DFT results

At the r²SCAN+rVV10 level, the reaction Si3H8(g) → Si2H5* + SiH3* (dissociative adsorption) at two top atoms that face each other across a trough (bare Si and bare Si) on otherwise H-covered Si(110) (1.25 nm² cell) (remark: not checked against measurements) shows an adsorption energy before reaction (negative if bound) of -0.35 eV and an energy change on going from the separated reactants to the product of -2.51 eV.
According to r²SCAN+rVV10, polar orthorhombic (Pca21) Hf0.5Zr0.5O2 with Lu on 6.25% of the cation sites and compensating vacancies on 1.56% of the O sites ((111) film at 0% biaxial strain, one quasi-random Hf15Zr15Lu2O63 cell, uniform polarization reversal through the tetragonal structure) (remark: not checked against measurements) has an end-point energy difference of the switching path (final minus initial) at fixed dopant arrangement of 10.8 meV per formula unit, a spontaneous polarisation along c, taken as half the switched charge of 49.5 μC/cm2 and a projection of the spontaneous electric polarisation onto the film normal of 28.8 μC/cm2.